Compound; Case; Theory; Remark; Result
amorphous oxide with a metal composition of In:Ga:Zn = 5:1:3; "O atom (bonded to 2 In and 2 Zn; 3.63 Å from the defect) at interstitial H (charge +1; as a hydroxyl; nearest metals Ga at 2.3 Å, In at 2.5 Å, Ga at 2.8 Å, In at 2.9 Å and Zn at 3.0 Å)"; DFT-r2SCAN; "not checked against measurements; a learned potential made the glass; includes a lasting rearrangement of the glass; without the cell's charged background, about 0.2 eV higher per unit of positive charge; with the core hole its sign may differ"; "initial-state contribution to the O 1s binding energy shift from the average over O atoms in the defect-free film -0.07 eV; initial-state oxygen 1s core-electron binding energy minus that of the same atom without the defect 0.13 eV"
single Ir adatom at a densely packed step edge of Al(100); -; r²SCAN+rVV10; "this method missed its lab check on metal adatoms; one such structure, met by chance"; E_ads relative to the isolated atom, incorporated or surface-restructured configuration -9.082 eV
AlI3 adsorbed on Al-terminated γ-TiAl(110) precovered with 6.6 I per nm²; 1.37 nm² cell; rev-vdW-DF2; "the surface itself rearranges; the layer rearranges into a higher form than its reference, and a lower one may exist; an adsorbed state may be short-lived; may include a further rebuilding of the surface"; "shortest Al_ads–Al_surf distance 2.67 Å; smallest bond length between Al of the adsorbate and Ti of the surface 2.78 Å; smallest bond length between I of the adsorbate and Al of the surface 2.71 Å; longest intra-adsorbate Al-I bond length 2.71 Å"
amorphous In-Ga oxide (In:Ga = 1:2); Ga atom (bonded to 5 O at 1.84 to 2.02 Å), defect-free, quenched sample 5; DFT-r2SCAN; "such values missed their lab check; a learned potential made the glass"; "⁷¹Ga C_Q -9.2 MHz; EFG asymmetry parameter η 0.89"